Computed values

Cl3La2Y [C2/m] by SevenNet-l3i5 (machine-learned potential) (remark: doubtful: it includes the strain energy of another functional's geometry) => enthalpy of mixing ΔH_mix from the R-3m end members YCl and LaCl 36.56 meV per atom
Cl6La5Y [Cm] by SevenNet-l3i5 (machine-learned potential) (remark: doubtful: it includes the strain energy of another functional's geometry) => enthalpy of mixing ΔH_mix from the R-3m end members YCl and LaCl 25.70 meV per atom